DFT results

tetragonal SrMoO4(112)/orthorhombic YF3(101) stack; r²SCAN+rVV10; work of separation 0.96 J/m²; shortest distance across 2.36 Å; interface dipole -0.45 eV